{"formula": "amorphous Al3O3N", "case": "reaction Al-N + NH3 → Al-NH2 + H-N of one molecule with one Al-N bond, at one 1.92 Å bond picked as typical, with the attacked Al bonded to 2 O and 2 N, and the leaving N to 4 Al at angles of 100°, 101° and 113° to the bond", "xc": "r2SCAN+rVV10", "remark": "this method missed its lab check on reaction energies; a learned potential made the glass; other bonds change too; the search is unsure in glasses with a metal; includes a lasting rearrangement of the glass", "reaction free energy (25 °C, 1 bar of each gas) [eV]": 2.34, "reaction free energy (400 °C, 1 bar of each gas) [eV]": 3.03, "reaction free energy (900 °C, 1 bar of each gas) [eV]": 3.90}
{"formula": "amorphous carbon-doped silicon oxide (SiCOH) with a methyl/Si molar ratio of one third (represented by Si30C10O55H30)", "case": "reaction Si-CH3 + H2S → Si-SH + CH4 of one molecule with one Si-CH3 bond, for one representative 1.83 Å Si–C bond, attacked Si coordinated by 3 O and 1 C, leaving C by 3 H and 1 Si, at 110°, 111° and 112° to the breaking bond", "xc": "r2SCAN+rVV10", "remark": "this method missed its lab check on reaction energies; the glass is a bond-switching model", "reaction free energy (25 °C, 1 bar of each gas, by-product in the gas phase) [eV]": -0.50, "reaction free energy (400 °C, 1 bar of each gas, by-product in the gas phase) [eV]": -0.45, "reaction free energy (900 °C, 1 bar of each gas, by-product in the gas phase) [eV]": -0.36}
{"formula": "Si46N32C26H28 model of a-SiCN:H at 21 at% H", "case": "reaction Si-H + H2 → Si-H + H2 of one molecule with one Si-H bond, one site selected as typical, initial bond length 1.46 Å, attacked Si linked to 1 H and 3 N, leaving-group H to 1 Si", "xc": "r2SCAN+rVV10", "remark": "this method missed its lab check on reaction energies; the glass is a bond-switching model; this glass's gap and easiest reactions may be those of defects; an exchange, so it measures only a rearrangement of the glass", "reaction free energy (25 °C, 1 bar of each gas, by-product in the gas phase) [eV]": 0.00, "reaction free energy (400 °C, 1 bar of each gas, by-product in the gas phase) [eV]": 0.00, "reaction free energy (900 °C, 1 bar of each gas, by-product in the gas phase) [eV]": 0.00}
{"formula": "Si42C10O64 model of amorphous silicon oxycarbide containing 9 at.% carbon and no hydrogen", "case": "reaction Si-O + H2S → Si-SH + H-O of one molecule with one Si-O bond, attack at Si 4-fold coordinated by O, leaving O 2-fold coordinated by Si with a 133° bond angle, one 1.67 Å bond chosen for low TS and product energies", "xc": "r2SCAN+rVV10", "remark": "this method missed its lab check on reaction energies; the glass is a bond-switching model", "reaction free energy (25 °C, 1 bar of each gas) [eV]": -0.29, "reaction free energy (400 °C, 1 bar of each gas) [eV]": 0.29, "reaction free energy (900 °C, 1 bar of each gas) [eV]": 1.02}